Computed values

Task: estimate the PBE+D3(BJ) result for the (1 1 0) facet of rock-salt lutetium monosulfide (film 11.3 angstroms in thickness) (remark: doubtful).
Answer: density of states within about 0.2 eV of the Fermi level 0.466 states/eV per atom